the gas-phase ion-pair formation e⁻ + MoO2Me → MoO2⁻ + CH3⁺ + e⁻ was studied in CCSD(T)//ωB97X-D3(BJ) (remark: not checked against measurements; some of this molecule's thresholds have a large triples correction), where its E_th (thermochemical, 0 K) equals 10.76 eV.

the gas-phase dissociative electron attachment e⁻ + InMe(SiMe3) → InMe⁻ + SiMe3 was studied in CCSD(T)//ωB97X-D3(BJ) (remark: not checked against measurements), where its E_th (thermochemical, 0 K) equals 0.89 eV.

Within PBE0-D3(BJ)//ωB97X-D3(BJ), the gas-phase electron-impact dissociative ionization e + SiFClI₂ → SiFI₂⁺ + Cl + 2e (remark: not checked against measurements) is found to have an E_th (thermochemical, 0 K) of 12.07 eV.

Within r2SCAN-D4//ωB97X-D3(BJ), the formation of the PbI₂⁺/I⁻ ion pair (cation rearranged) in electron collisions with free PbI₃ molecules (remark: not checked against measurements) is found to have an E_th (thermochemical, 0 K) of 6.29 eV.

the gas-phase ion-pair formation e⁻ + Ge(NMe2) → Ge⁺ + NMe2⁻ + e⁻ was studied in PBE0-D3(BJ)//ωB97X-D3(BJ) (remark: not checked against measurements), where its E_th (thermochemical, 0 K) equals 10.56 eV.

Within r2SCAN-D4//ωB97X-D3(BJ), gas-phase CO⁺ formation via e⁻ + FeI(CO)₄ → FeI(CO)₃ + CO⁺ + 2e⁻ (remark: not checked against measurements; a ground state's spin is unsure) is found to have an E_th (thermochemical, 0 K) of 15.25 eV.

Within r2SCAN-D4//ωB97X-D3(BJ), the gas-phase dissociative electron attachment e⁻ + SnMe3Br → SnMe2Br + CH3⁻ (remark: not checked against measurements) is found to have an E_th (thermochemical, 0 K) of 2.75 eV.

the gas-phase dissociative electron attachment e⁻ + SiH2(CO) → SiH2⁻ + CO was studied in B2GP-PLYP-D3(BJ)//ωB97X-D3(BJ) (remark: not checked against measurements), where its E_th (thermochemical, 0 K) equals 0.02 eV.

Within PBE0-D3(BJ)//ωB97X-D3(BJ), the gas-phase dissociative ionization e⁻ + CHFBrI → CFBrI⁺ + H + 2 e⁻ is found to have an E_th (thermochemical, 0 K) of 11.72 eV.

Within ωB97M-V//ωB97X-D3(BJ), the gas-phase dissociative ionization e⁻ + WSF4 → WF4 + S⁺ + 2 e⁻ (remark: not checked against measurements) is found to have an E_th (thermochemical, 0 K) of 15.01 eV.

the gas-phase dissociative ionization e⁻ + TeHCl → TeCl + H⁺ + 2 e⁻ was studied in B2GP-PLYP-D3(BJ)//ωB97X-D3(BJ) (remark: not checked against measurements), where its E_th (thermochemical, 0 K) equals 16.05 eV.

the gas-phase dissociative ionization e⁻ + GeMe3(NHtBu) → GeMe2(NHtBu) + CH3⁺ + 2 e⁻ was studied in B2GP-PLYP-D3(BJ)//ωB97X-D3(BJ) (remark: not checked against measurements), where its E_th (thermochemical, 0 K) equals 13.03 eV.

the gas-phase dissociative electron attachment e⁻ + TiEtCl2 → TiCl2 + C2H5⁻ was studied in PBE0-D3(BJ)//ωB97X-D3(BJ) (remark: not checked against measurements), where its E_th (thermochemical, 0 K) equals 2.71 eV.

the gas-phase dissociative ionization e⁻ + RhMe(CO)4 → Rh(CO)4⁺ + CH3 + 2 e⁻ was studied in r2SCAN-D4//ωB97X-D3(BJ) (remark: not checked against measurements), where its E_th (thermochemical, 0 K) equals 8.81 eV.

Within B2GP-PLYP-D3(BJ)//ωB97X-D3(BJ), the gas-phase electron-impact dissociative ionization e + SbFBr → SbF⁺ + Br + 2e (remark: not checked against measurements) is found to have an E_th (thermochemical, 0 K) of 11.34 eV.

Within ωB97M-V//ωB97X-D3(BJ), Cl⁺ fragment ion production via e⁻ + GeCl₃(NSi₂H₆) → GeCl₂(NSi₂H₆) + Cl⁺ + 2e⁻ in the gas phase (remark: not checked against measurements) is found to have an E_th (thermochemical, 0 K) of 16.88 eV.

the gas-phase ion-pair formation e⁻ + SnMe2F2 → SnMeF2⁻ + CH3⁺ + e⁻ was studied in CCSD(T)//ωB97X-D3(BJ) (remark: not checked against measurements), where its E_th (thermochemical, 0 K) equals 9.90 eV.

Within B2GP-PLYP-D3(BJ)//ωB97X-D3(BJ), the process e⁻ + SiH(CF₃) → SiH + CF₃⁻ (dissociative attachment, gas phase) (remark: not checked against measurements) is found to have an E_th (thermochemical, 0 K) of 1.28 eV.

Within r2SCAN-D4//ωB97X-D3(BJ), the gas-phase EI fragmentation La(SiH₃)₃ + e⁻ → [La(SiH₃)₂]⁺ (rearrangement ion) + SiH₃ + 2e⁻ (remark: not checked against measurements) is found to have an E_th (thermochemical, 0 K) of 7.46 eV.

Within B2GP-PLYP-D3(BJ)//ωB97X-D3(BJ), the gas-phase dissociative electron attachment e⁻ + CF2=CFCH=CH2 → CH2CCFCF2 + H⁻ (parent molecule: 1,1,2-trifluoro-1,3-butadiene) (remark: not checked against measurements) is found to have an E_th (thermochemical, 0 K) of 3.95 eV.

Within ωB97M-V//ωB97X-D3(BJ), gas-phase negative ion formation via e⁻ + SiFClBr → SiFBr + Cl⁻ (remark: not checked against measurements) is found to have an E_th (thermochemical, 0 K) of -0.95 eV.

e + Sb(CF₃) → Sb+ + CF₃- + e (ion-pair production, gas phase) was studied in B2GP-PLYP-D3(BJ)//ωB97X-D3(BJ) (remark: not checked against measurements; an atom's spin-orbit lowering may be too small), where its E_th (thermochemical, 0 K) equals 8.94 eV.

Within PBE0-D3(BJ)//ωB97X-D3(BJ), the gas-phase dissociative electron attachment e⁻ + Ni(CO)2(PF3) → Ni(CO)(PF3)⁻ + CO (remark: not checked against measurements; the double hybrid and the other functionals disagree) is found to have an E_th (thermochemical, 0 K) of 0.80 eV.

the gas-phase electron-impact dissociative ionization e + PtOF₂ → PtOF⁺ + F + 2e was studied in PBE0-D3(BJ)//ωB97X-D3(BJ) (remark: not checked against measurements), where its E_th (thermochemical, 0 K) equals 13.53 eV.

Within r2SCAN-D4//ωB97X-D3(BJ), the gas-phase ion-pair formation e⁻ + NCl2Br → NCl2⁺ + Br⁻ + e⁻ (remark: not checked against measurements) is found to have an E_th (thermochemical, 0 K) of 7.63 eV.

Within ωB97M-V//ωB97X-D3(BJ), the PO₂⁻ + I dissociation channel of electron attachment to an isolated PO₂I molecule (remark: not checked against measurements) is found to have an E_th (thermochemical, 0 K) of -1.32 eV.

Within CCSD(T)//ωB97X-D3(BJ), the RhI⁻ + I dissociation channel of electron attachment to an isolated RhI₂ molecule (remark: not checked against measurements; a ground state's spin is unsure; spin-contaminated) is found to have an E_th (thermochemical, 0 K) of 0.31 eV.

Within ωB97M-V//ωB97X-D3(BJ), the gas-phase dissociative ionization e⁻ + InMeF2 → InF2 + CH3⁺ + 2 e⁻ (remark: not checked against measurements) is found to have an E_th (thermochemical, 0 K) of 12.49 eV.

Within PBE0-D3(BJ)//ωB97X-D3(BJ), the gas-phase dissociative electron attachment e⁻ + AlH2Br → AlHBr⁻ + H (remark: not checked against measurements) is found to have an E_th (thermochemical, 0 K) of 1.70 eV.

Within ωB97M-V//ωB97X-D3(BJ), electron-impact cracking of Ir(CO)(N₂) gas to Ir(CO)⁺ + N₂ + 2e⁻ (remark: not checked against measurements) is found to have an E_th (thermochemical, 0 K) of 9.48 eV.

Within r2SCAN-D4//ωB97X-D3(BJ), the gas-phase ion-pair formation e⁻ + NiF(acac) → NiF⁺ + acac⁻ + e⁻ (acac: acetylacetonato) (remark: not checked against measurements) is found to have an E_th (thermochemical, 0 K) of 10.98 eV.

the gas-phase dissociative ionization e⁻ + SnMe2(tBu) → SnMe(tBu)⁺ + CH3 + 2 e⁻ was studied in ωB97M-V//ωB97X-D3(BJ) (remark: not checked against measurements), where its E_th (thermochemical, 0 K) equals 8.90 eV.